r²SCAN predicts that Sc3Ir3Co3AlIn2 [Imm2] has a mean In–neighbor distance (8 nearest neighbors) of 2.742 Å.